Simulation summary

r²SCAN run on PtW in Pmma, #51 finished: Pt d-band centre (occupied states only) = -4.71 eV
r²SCAN run on PtTa in Pmma, #51 finished: Pt d-band centre (occupied states only) = -4.44 eV
r²SCAN run on Pt3Si in I4/mcm, #140 finished: Pt d-band centre (occupied states only) = -3.91 eV